## dried amorphous SiO2, with strained, exposed Si and 1.4 free OH per nm², reaction PH3 → PH2* + H* (with the H going to the surface's O, opening one of the surface's Si-O bonds), 1.45 nm² cell, gas at 10 Pa
transition-state theory on ωB97M-V//r2SCAN+rVV10 results
remark: r2SCAN+rVV10 missed its lab check on sticking probabilities; one patch of a glass that a learned potential made; the product can fall back, so it assumes a further step that takes 1 s; the slab has a lower form
log10 of the net rate per site in s⁻¹ at 150 °C, ignoring competing reactions: -6.5
log10 of the net rate per site in s⁻¹ at 250 °C, ignoring competing reactions: -5.1
log10 of the net rate per site in s⁻¹ at 350 °C, ignoring competing reactions: -4.1
log10 of the net rate per site in s⁻¹ at 450 °C, ignoring competing reactions: -4.2